According to r2SCAN+rVV10, RbPr2CuS4 [Cmcm] has a nearest neighbours (Cu–S) of 2.34 Å, a nearest neighbours (Pr–S) of 2.79 Å and a nearest neighbours (Rb–S) of 3.27 Å.
At the r2SCAN+U level, Na3Li3Cr2F12 [Ia-3d] shows a nearest neighbours (Li–F) of 1.84 Å, a nearest neighbours (Cr–F) of 1.92 Å and a nearest neighbours (Na–F) of 2.37 Å.
According to r2SCAN, Cu$_2$MnTiS$_4$ [I$\bar{4}$2m] has a nearest neighbours (Ti–S) of 2.29 Å, a nearest neighbours (Cu–S) of 2.30 Å and a nearest neighbours (Mn–S) of 2.40 Å.
According to r2SCAN, MgZrAu6 [C2/m] has a nearest neighbours (Au–Au) of 2.90 Å, a nearest neighbours (Mg–Au) of 2.91 Å and a nearest neighbours (Zr–Au) of 2.92 Å.
At the r2SCAN+rVV10 level, Rb2SmHoTe4 [P2/m] shows a nearest neighbours (Ho–Te) of 3.09 Å, a nearest neighbours (Sm–Te) of 3.14 Å and a nearest neighbours (Rb–Te) of 3.59 Å.
According to r2SCAN, Mg2K2RbF7 [I4/mmm] has a nearest neighbours (Mg–F) of 1.98 Å, a nearest neighbours (K–F) of 2.62 Å and a nearest neighbours (Rb–F) of 2.83 Å.
According to r2SCAN, La$_2$IrGe$_3$ [P6/mmm] has a nearest neighbours (Ir–Ge) of 2.44 Å and a nearest neighbours (La–Ge) of 3.28 Å.
According to r2SCAN, Rb$_3$Cm(PO$_4$)$_2$ [P$\bar{3}$m1] has a nearest neighbours (P–O) of 1.51 Å, a nearest neighbours (Cm–O) of 2.33 Å and a nearest neighbours (Rb–O) of 2.70 Å.
According to r2SCAN+rVV10, C16H32CoN2O16P4 [P-1] has a nearest neighbours (H–O) of 0.97 Å, a nearest neighbours (N–H) of 1.03 Å, a nearest neighbours (H–C) of 1.08 Å, a nearest neighbours (C–C) of 1.39 Å, a nearest neighbours (P–O) of 1.50 Å and a nearest neighbours (Co–O) of 2.06 Å.
At the r2SCAN level, BaAgZn2Ga [Imm2] shows a nearest neighbours (Zn–Ga) of 2.61 Å, a nearest neighbours (Ag–Ga) of 2.66 Å and a nearest neighbours (Ba–Ag) of 3.43 Å.
According to r2SCAN, AgZrF5 [Immm] has a nearest neighbours (Zr–F) of 1.98 Å and a nearest neighbours (Ag–F) of 2.33 Å.
According to r2SCAN+rVV10, Na$_3$PmAc$_2$Te$_6$ [C2/m] has a nearest neighbours (Pm–Te) of 3.18 Å, a nearest neighbours (Na–Te) of 3.23 Å and a nearest neighbours (Ac–Te) of 3.29 Å.